## adsorption structure of CO2 on bare, non-hydroxylated m-ZrO2(-111), molecular adsorption, coverage 0.75 nm⁻²
r2SCAN+rVV10 results
shortest adsorbate–surface C–Zr distance: 2.54 Å
shortest adsorbate–surface O–Zr distance: 2.22 Å
shortest adsorbate–surface C–O distance: 1.33 Å
largest change in C–O bond distance upon adsorption: 0.109 Å